According to rev-vdW-DF2, Mo(cyclo[CCHCHCHCHCH])(C6H6) adsorbed on Mo(110) precovered with 11.4 O per nm² (1.75 nm² cell) (remark: the layer rearranges into a higher form than its reference, and a lower one may exist; the layer has a lower arrangement that the search missed) has a shortest bond from adsorbate Mo to surface Mo of 2.70 Å, a shortest bond from adsorbate C to surface Mo of 2.10 Å, a longest Mo-C bond length within the adsorbate of 2.42 Å and a longest C-C bond length within the adsorbate of 1.46 Å. According to rev-vdW-DF2, Mo(HN(CH3)2)(N(CH3)2)3(NH2) adsorbed on Mo/N-terminated β-Mo2N(001) has a shortest bond from adsorbate Mo to surface Mo of 2.76 Å, a shortest bond from adsorbate N to surface Mo of 2.14 Å, a longest Mo-N bond length within the adsorbate of 2.42 Å and a longest C-N bond length within the adsorbate of 1.48 Å.